| Formula | Symmetry | Functional | Atomic volume [Å³/atom] |
|---|---|---|---|
| ordered Na$_{0.5}$Li$_{0.5}$Se | P$\bar{3}$m1, no. 164 | PET-OMAD-S+D3(BJ) (machine-learned potential) | 20.5 |
| CGe$_{4}$Si$_{4}$Sn | R3m, no. 160 | GFN1-xTB (tight binding) | 21.1 |